Q: What does r²SCAN on a learned potential's paths give for diffusion of interstitial Ge in TiNiGe in Pnma (path: the easiest)?
A: The migration barrier is 0.99 eV.

Task: estimate the r²SCAN on a learned potential's paths result for diffusion of interstitial Ge in Ba3Al2Ge4 in C2/m (path: the easiest).
Answer: migration barrier 0.50 eV

Task: estimate the r2SCAN meta-GGA result for Al migration by the interstitial mechanism in SiC in P63mc (4H, charge +3).
Answer: migration barrier (within the (0 0 1) plane) 2.42 eV and upper bound on the migration barrier (in all three dimensions) 3.16 eV

Q: What does r2SCAN meta-GGA give for F migration by the interstitial mechanism in Co in P63/mmc (hcp) (remark: In r2SCAN this host's supercell distorts by itself, as its close-packed layers shift by about 0.02 Å into pairs, which gains about 0.3 eV)?
A: The migration barrier (in all three dimensions) is 0.35 eV.

Q: What does HSE06 hybrid DFT give for diffusion of interstitial As in polar orthorhombic hafnium oxide (charge state +5)?
A: The migration barrier (along [0 0 1]) is 2.69 eV.

Task: estimate the r2SCAN meta-GGA result for N migration by the interstitial mechanism in SiO2 in P3221 (α-quartz, charge -1) (remark: The lowest form's or the saddle's largest moves, in the smaller cell and then in HSE06, add up to over 0.8 Å, so HSE06's value is less sure).
Answer: migration barrier (in all three dimensions) 1.46 eV

Task: estimate the HSE06 hybrid DFT result for vacancy-assisted diffusion of substitutional Ti on Zr sites in monoclinic zirconia (charge state -4).
Answer: migration barrier (along [0 0 1]) 2.29 eV and top of the highest hop in which the guest moves 2.29 eV

Q: What does RPA+ on r²SCAN's orbitals give for diffusion of interstitial Cu in ordered zinc-blende Si0.5Ge0.5 (charge state +1) (remark: The lowest form's or the saddle's largest moves, in the smaller cell and then in HSE06, add up to over 0.8 Å, so HSE06's value is less sure)?
A: The migration barrier (in all three dimensions) is 0.12 eV.

Task: estimate the r2SCAN meta-GGA result for diffusion of interstitial Ru in bulk 2H-molybdenum disulfide (charge state 0) (remark: At the highest saddle the closed shell isn't the lowest electronic state; If the spin changes on the way, to 2 unpaired electrons, the barrier in r2SCAN could be as low as 0.87 eV; If the spin changes on the way, to 2 unpaired electrons, the barrier in HSE06 could be as low as 0.78 eV; this method missed its lab check).
Answer: migration barrier (within the (0 0 1) plane) 1.23 eV

Task: estimate the r²SCAN on a learned potential's paths result for V_O migration in foordite tin niobate (ion charge: -2, path: the easiest).
Answer: migration barrier 0.85 eV

Q: What does HSE06 hybrid DFT give for diffusion of interstitial H in hexagonal lanthanum oxide (charge state -1) (remark: this method missed its lab check)?
A: The migration barrier (within the (0 0 1) plane) is 1.17 eV.

Task: estimate the r2SCAN meta-GGA result for diffusion of interstitial C in nickel.
Answer: migration barrier (in all three dimensions) 1.62 eV

Task: estimate the r2SCAN meta-GGA result for diffusion of interstitial Ge in zinc selenide (charge state +2) (remark: this method missed its lab check).
Answer: migration barrier (in all three dimensions) 0.83 eV

Q: What does HSE06 hybrid DFT give for vacancy-assisted diffusion of substitutional Se on S sites in zinc-blende ZnS (charge state +2)?
A: The migration barrier (in all three dimensions) is 1.76 eV and the top of the highest hop in which the guest moves is 1.40 eV.

Q: What does RPA+ on HSE06's orbitals give for H migration by the interstitial mechanism in Al2O3 (corundum, charge +1) (remark: this method missed its lab check)?
A: The migration barrier (in all three dimensions) is 0.90 eV.

Q: What does HSE06 hybrid DFT give for diffusion of interstitial Si in α-quartz germanium dioxide (charge state 0) (remark: r2SCAN's barrier changed by +0.45 eV from the smaller supercell to the larger, so it may not be converged in the cell's size; In r2SCAN a form with the displaced host atom further from the guest, or the host further rearranged, lies up to 0.1 eV below the lowest compact form; At the highest saddle the closed shell isn't the lowest electronic state)?
A: The migration barrier (in all three dimensions) is 3.63 eV.

Task: estimate the r²SCAN+U on a learned potential's paths result for V_Ba migration in 2H-barium nickelate in P6_3/mmc (ion charge: 2, path: the easiest).
Answer: migration barrier 2.60 eV

Q: What does r2SCAN meta-GGA give for Sb migration by the interstitial mechanism in Si (diamond-cubic, charge +1) (remark: In r2SCAN a form with the displaced host atom further from the guest, or the host further rearranged, lies up to 0.3 eV below the lowest compact form)?
A: The migration barrier (in all three dimensions) is 1.03 eV.

Task: estimate the HSE06 hybrid DFT result for diffusion of interstitial Sn in zinc-blende boron nitride (charge state +2) (remark: this method missed its lab check).
Answer: migration barrier (in all three dimensions) 7.04 eV

Q: What does r2SCAN meta-GGA give for vacancy-assisted diffusion of substitutional N on P sites in gallium phosphide (charge state -1)?
A: The migration barrier (in all three dimensions) is 2.41 eV and the top of the highest hop in which the guest moves is 2.30 eV.

Task: estimate the RPA+ on HSE06's orbitals result for diffusion of interstitial B in rutile tin dioxide (charge state +3) (remark: this method missed its lab check).
Answer: migration barrier (along [0 0 1]) 1.02 eV

Task: estimate the HSE06 hybrid DFT result for vacancy-assisted diffusion of substitutional Ge on Ga sites in gallium arsenide (charge state -2) (remark: this method missed its lab check).
Answer: migration barrier (in all three dimensions) 2.38 eV

Q: What does r2SCAN meta-GGA give for diffusion of interstitial Ag in ordered ferroelectric Hf0.5Zr0.5O2 (charge state +1) (remark: this method missed its lab check)?
A: The migration barrier (along [1 0 0]) is 1.24 eV.

Q: What does HSE06 hybrid DFT give for diffusion of interstitial Cu in rhombohedral lithium tantalate (charge state +1) (remark: this method missed its lab check)?
A: The migration barrier (within the (0 0 1) plane) is 0.76 eV.